{"formula": "LiCuRuF6", "sg": "Pc", "xc": "DFT (r2SCAN)", "valence band edge splitting ΔE_v between spin channels [eV]": 0.61, "E_CBM(opposite spin) − E_CBM [eV]": 1.79}
{"formula": "rubidium actinium plutonium telluride Rb3Ac2PuTe6", "sg": "C2/m", "xc": "r2SCAN+rVV10", "valence band edge splitting ΔE_v between spin channels [eV]": 0.43, "E_CBM(opposite spin) − E_CBM [eV]": 0.90}
{"formula": "francium plutonium chloride Fr3Pu2Cl8", "sg": "P-1", "xc": "r2SCAN+U", "valence band edge splitting ΔE_v between spin channels [eV]": 4.07, "E_CBM(opposite spin) − E_CBM [eV]": 1.09}
{"formula": "silver gold oxide AgAu2O4", "sg": "I4_1/a", "xc": "DFT (r2SCAN)", "valence band edge splitting ΔE_v between spin channels [eV]": 0.25, "E_CBM(opposite spin) − E_CBM [eV]": 1.09}
{"formula": "potassium zinc neptunium selenide KZnNpSe3", "sg": "Cmcm", "xc": "r2SCAN+rVV10", "valence band edge splitting ΔE_v between spin channels [eV]": 1.78, "E_CBM(opposite spin) − E_CBM [eV]": 0.14}
{"formula": "CeKP4O12", "sg": "P2_1", "xc": "r2SCAN+U", "valence band edge splitting ΔE_v between spin channels [eV]": 2.77, "E_CBM(opposite spin) − E_CBM [eV]": 0.85}
{"formula": "strontium scandium plutonium oxide SrScPuO6", "sg": "P-31c", "xc": "r2SCAN+U", "valence band edge splitting ΔE_v between spin channels [eV]": 0.08, "E_CBM(opposite spin) − E_CBM [eV]": 0.21}
{"formula": "lithium strontium cobalt nitride LiSr2CoN2", "sg": "P4_2/mnm", "xc": "DFT (r2SCAN)", "valence band edge splitting ΔE_v between spin channels [eV]": 0.15, "E_CBM(opposite spin) − E_CBM [eV]": 0.12}
{"formula": "rubidium plutonium fluoride RbPu3F10", "sg": "C2/m", "xc": "r2SCAN+U", "valence band edge splitting ΔE_v between spin channels [eV]": 4.47, "E_CBM(opposite spin) − E_CBM [eV]": 1.24}
{"formula": "CdFe3(CO3)4", "sg": "P1", "xc": "r2SCAN+U", "valence band edge splitting ΔE_v between spin channels [eV]": 0.08, "E_CBM(opposite spin) − E_CBM [eV]": 0.00}
{"formula": "cobalt manganese oxide CoMn2O6", "sg": "C2/m", "xc": "r2SCAN+U+rVV10", "valence band edge splitting ΔE_v between spin channels [eV]": 0.23, "E_CBM(opposite spin) − E_CBM [eV]": 0.20}
{"formula": "lithium strontium neptunium chloride Li2SrNpCl8", "sg": "P2/m", "xc": "r2SCAN+U", "valence band edge splitting ΔE_v between spin channels [eV]": 0.17, "E_CBM(opposite spin) − E_CBM [eV]": 0.72}
{"formula": "Al2V2O7", "sg": "C2/c", "xc": "r2SCAN+U", "valence band edge splitting ΔE_v between spin channels [eV]": 2.43, "E_CBM(opposite spin) − E_CBM [eV]": 0.95}
{"formula": "barium platinum plutonium oxide BaPtPuO6", "sg": "P-31c", "xc": "DFT (r2SCAN)", "valence band edge splitting ΔE_v between spin channels [eV]": 0.23, "E_CBM(opposite spin) − E_CBM [eV]": 0.63}
{"formula": "lanthanum vanadium oxide La3VO6", "sg": "Cmc2_1", "xc": "r2SCAN+U", "valence band edge splitting ΔE_v between spin channels [eV]": 2.61, "E_CBM(opposite spin) − E_CBM [eV]": 0.35}
{"formula": "C10H24Cl3CuN", "sg": "P-1", "xc": "r2SCAN+rVV10", "valence band edge splitting ΔE_v between spin channels [eV]": 0.55, "E_CBM(opposite spin) − E_CBM [eV]": 4.04}
{"formula": "vacancy-ordered double perovskite RhCs2Cl6", "xc": "r2SCAN+rVV10", "valence band edge splitting ΔE_v between spin channels [eV]": 0.25, "E_CBM(opposite spin) − E_CBM [eV]": 1.66}
{"formula": "silver fluoride Ag3F4", "sg": "I-42d", "xc": "DFT (r2SCAN)", "valence band edge splitting ΔE_v between spin channels [eV]": 0.22, "E_CBM(opposite spin) − E_CBM [eV]": 0.95}
{"formula": "CaNiSe2O8", "sg": "R-3", "xc": "r2SCAN+U", "valence band edge splitting ΔE_v between spin channels [eV]": 0.21, "E_CBM(opposite spin) − E_CBM [eV]": 0.07}
{"formula": "strontium nickel ruthenium oxide SrNiRuO6", "sg": "C2", "xc": "r2SCAN+U", "valence band edge splitting ΔE_v between spin channels [eV]": 0.69, "E_CBM(opposite spin) − E_CBM [eV]": 0.42}
{"formula": "lithium thallium neptunium iodide LiTlNpI6", "sg": "P-31c", "xc": "r2SCAN+U", "valence band edge splitting ΔE_v between spin channels [eV]": 0.08, "E_CBM(opposite spin) − E_CBM [eV]": 1.04}
{"formula": "YCr3(BO3)4", "sg": "R32", "xc": "r2SCAN+U", "valence band edge splitting ΔE_v between spin channels [eV]": 1.00, "E_CBM(opposite spin) − E_CBM [eV]": 0.76}
{"formula": "SrCeInCl6", "sg": "P-31c", "xc": "r2SCAN+U", "valence band edge splitting ΔE_v between spin channels [eV]": 0.64, "E_CBM(opposite spin) − E_CBM [eV]": 0.83}
{"formula": "cesium rubidium neptunium sulfide CsRb2Np3S8", "sg": "R3m", "xc": "r2SCAN+rVV10", "valence band edge splitting ΔE_v between spin channels [eV]": 0.12, "E_CBM(opposite spin) − E_CBM [eV]": 0.05}
{"formula": "calcium nickel oxide CaNi2O4", "sg": "I4_1/amd", "xc": "r2SCAN+U", "valence band edge splitting ΔE_v between spin channels [eV]": 0.70, "E_CBM(opposite spin) − E_CBM [eV]": 1.55}
{"formula": "C18H30N8NiO10", "sg": "P-1", "xc": "r2SCAN+rVV10", "valence band edge splitting ΔE_v between spin channels [eV]": 0.15, "E_CBM(opposite spin) − E_CBM [eV]": 0.00}
{"formula": "RbSrPuCl6", "sg": "P-31c", "xc": "r2SCAN+U", "valence band edge splitting ΔE_v between spin channels [eV]": 1.95, "E_CBM(opposite spin) − E_CBM [eV]": 1.68}
{"formula": "EuGd2BeO5", "sg": "P21/c", "xc": "DFT (r2SCAN)", "valence band edge splitting ΔE_v between spin channels [eV]": 3.55, "E_CBM(opposite spin) − E_CBM [eV]": 0.14}
{"formula": "cesium neptunium vanadium chloride CsNpVCl6", "sg": "P312", "xc": "r2SCAN+U", "valence band edge splitting ΔE_v between spin channels [eV]": 2.50, "E_CBM(opposite spin) − E_CBM [eV]": 0.77}
{"formula": "strontium europium americium oxide Sr2EuAmO6", "sg": "P2_1/c", "xc": "DFT (r2SCAN)", "valence band edge splitting ΔE_v between spin channels [eV]": 1.12, "E_CBM(opposite spin) − E_CBM [eV]": 2.53}
{"formula": "Cs2Ni(SO4)2·6H2O", "sg": "P21/c", "xc": "r2SCAN+U", "valence band edge splitting ΔE_v between spin channels [eV]": 0.10, "E_CBM(opposite spin) − E_CBM [eV]": 0.63}
{"formula": "VTl2I4Br2", "sg": "C2/m", "xc": "r2SCAN+U+rVV10", "valence band edge splitting ΔE_v between spin channels [eV]": 0.04, "E_CBM(opposite spin) − E_CBM [eV]": 1.22}